{"compound": "ScGeSbTe₃Se", "space_group": "Pm, No. 6", "method": "rev-vdW-DF2", "mean distance from Te to its 3 nearest neighbours [Å]": 2.924, "mean distance from Se to its 3 nearest neighbours [Å]": 2.716}
{"compound": "ZrTi₂N₂O", "space_group": "I4mm, No. 107", "system": "(110) slab, 4.4 Å slab", "method": "revPBE", "work function [eV]": 1.73}
{"compound": "SnGeSe4", "system": "sheet", "method": "PBE", "remark": "doubtful: it includes the strain energy of another functional's geometry", "energy of formation [eV per atom]": -0.21}
{"compound": "MoSTe", "space_group": "Cm, No. 8", "system": "neutral sulfur vacancy (V_{S}) (site 3 of 3), 27-atom supercell", "method": "PBE0@PBE", "theoretical widest gap near the Fermi level [eV]": 1.494, "theoretical gap between filled and empty levels [eV]": 1.494}
{"compound": "TiNiGe₂", "space_group": "Pmn2₁, No. 31", "method": "PBEsol", "density of states within about 0.2 eV of the Fermi level [states/eV per atom]": 0.421, "shear modulus (Hill average) [GPa]": 42.08, "Young's modulus (Hill average) [GPa]": 112.6}
{"compound": "Zn₂GeP₂Cl₂", "space_group": "C2, No. 5", "system": "atomically thin sheet, 1L", "method": "HSE06@PBE", "remark": "doubtful", "ionization potential [eV]": 5.36}
{"compound": "In3Ga2As5", "space_group": "Cm", "system": "neutral In vacancy (site 1 of 2), 30-atom cell, from the pure elements", "method": "r²SCAN", "defect formation energy [eV]": 3.68}
{"compound": "wurtzite ZnSe", "space_group": "P6₃mc, No. 186", "system": "(10-10) slab, 10.3 Å slab", "method": "PBE+D3(BJ)", "electron affinity [eV]": 3.78, "experimental value": "ZnSe (cubic, F-43m): electron affinity = 4.09 eV"}
{"compound": "anticotunnite Rb₂S", "system": "(010) slab, 10.1 Å slab", "method": "PBEsol", "surface energy [J/m²]": 0.24}
{"compound": "rock-salt HfN", "space_group": "Fm-3m", "system": "(001) surface, 6.8 Å film", "method": "PBEsol", "remark": "doubtful: it includes the strain energy of another functional's geometry", "surface energy [J/m²]": 1.75}
{"compound": "TiN", "system": "(110) slab, 9.0 Å slab", "method": "PBEsol", "remark": "doubtful: it includes the strain energy of another functional's geometry", "surface energy [J/m²]": 2.90}
{"compound": "Au2AgSn", "space_group": "Cmcm", "system": "(001) surface, 4.9 Å film", "method": "PBEsol", "surface energy [J/m²]": 0.70}
{"compound": "CdMnTe2", "space_group": "Cm", "system": "neutral Te interstitial, 32-atom cell, from the pure elements", "method": "LDA", "remark": "doubtful: it includes the strain energy of another functional's geometry", "defect formation energy [eV]": 0.67}
{"compound": "MgZn₃O₄", "space_group": "Cm, No. 8", "system": "(010) slab, 4.9 Å slab", "method": "PET-OMAD-S+D3(BJ) (machine-learned potential)", "surface energy [J/m²]": 1.50}
{"compound": "HfGe", "space_group": "P-3m1, No. 164", "system": "arsenic incorporated on the germanium sublattice (As_{Ge}), 25% As-doped", "method": "r²SCAN+rVV10", "density of states within about 0.4 eV of the Fermi level [states/eV per atom]": 0.652}
{"compound": "TiTaNbO₆", "space_group": "C2/m, No. 12", "system": "neutral tantalum vacancy (V_{Ta}) (site 2 of 2), 36-atom supercell", "method": "r²SCAN", "density of states within about 0.4 eV of the Fermi level [states/eV per atom]": 0.172}
{"compound": "InTe", "space_group": "Fm-3m", "system": "(001) surface, 15.7 Å film", "method": "LDA", "density of states within about 0.2 eV of the Fermi level [states/eV per atom]": 0.491}
{"compound": "Co₃Au", "space_group": "Pm-3m, No. 221", "method": "PBE", "volume [Å³ per atom]": 12.7}
{"compound": "α-Ta", "system": "(110) slab, 16.4 Å slab", "method": "EAM (force field)", "surface energy [J/m²]": 1.97, "experimental value": "Ta (Im-3m): mean surface energy = 2.5 J/m² (solid-vapor, at the melting point)"}
{"compound": "WSiGe", "space_group": "P3₂12, No. 153", "system": "(0001) slab, 4.5 Å slab", "method": "SevenNet-l3i5 (machine-learned potential)", "surface energy [J/m²]": 1.07}
{"compound": "cubic Na₂S", "system": "(110) slab, 7.0 Å slab", "method": "revPBE+D3", "electron affinity [eV]": 2.22}
{"compound": "Ga₅AlSb₂As₄", "space_group": "P1, No. 1", "method": "MACE-MPA-0+D3(BJ) (machine-learned potential)", "bulk modulus [GPa]": 64}
{"compound": "Ti3O", "space_group": "P-31c", "system": "neutral B interstitial, 48-atom cell", "method": "r²SCAN", "largest shift of a host atom [Å]": 0.024}
{"compound": "ZrTa₂C₃", "space_group": "Immm, No. 71", "method": "optB86b-vdW", "remark": "doubtful: it includes the strain energy of another functional's geometry", "energy of formation [eV per atom]": -0.81}
{"compound": "δ-AuSn", "space_group": "P63/mmc", "system": "Pb substituting for Sn, 1 in 16", "method": "r²SCAN", "substitution energy [eV]": 0.05}
{"compound": "In4P3As", "space_group": "Cm", "system": "(010) surface, 8.4 Å film", "method": "r²SCAN", "mean distance to the nearest neighbour [Å]": 2.532, "distance between the film's outermost nuclei [Å]": 7.017, "shortest distance between two atoms [Å]": 2.492}
{"compound": "Bi2Se", "space_group": "P-3m1", "method": "PET-MAD-S 1.6 (machine-learned potential)", "energy of formation [eV per atom]": -0.22}
{"compound": "Bi₂Te₂S", "system": "atomically thin sheet", "method": "PBE0@PBE", "electron affinity [eV]": 4.41}
{"compound": "V₄Co₂Ni₂SiGe₃", "space_group": "Fmm2, No. 42", "method": "BLYP", "largest spin moment on one atom [μB]": 0.681}
{"compound": "Ac₂ZnPb", "space_group": "Fm-3m, No. 225", "method": "r²SCAN", "lattice constant a [Å]": 8.106}
{"compound": "HfWO4", "space_group": "Pmn21", "system": "(010) surface, 9.8 Å film", "method": "r²SCAN", "work function [eV]": 5.07}
{"compound": "TaSn₂S₆", "space_group": "P-3m1, No. 164", "system": "neutral tin-on-sulfur antisite defect (Sn_{S}) (site 1 of 3), supercell size: 36 atoms, reference: pure elements", "method": "PBE+D3(BJ)", "defect formation energy [eV]": 1.91}